Calculated properties

When Zn2SiGeP4 (I-4) is calculated with GGA-PBEsol, the longitudinal sound velocity v_l (polycrystalline) is 6.425 km s⁻¹, the transverse sound velocity v_t of the polycrystalline aggregate is 3.718 km s⁻¹ and the θ_D from elastic constants is 458.9 K.